Computed values

Compound; Symmetry; Case; Theory; V(host + one O atom) − V(host) [Å³]; Change in the cell's net magnetic moment due to a single oxygen interstitial [μB]
CoLa₂; C2/m; O at an interstitial site; r²SCAN+rVV10; -12.4; 0.00